formula & symmetry & theory & result \\
\hline
TiWZn & P4/nmm & r²SCAN & modulus of rigidity (G) 71 GPa; Young modulus 185 GPa \\
(1 1 1) Fe5Ir surface & Cmmm, no. 65 & r²SCAN & vacuum work function 4.07 eV \\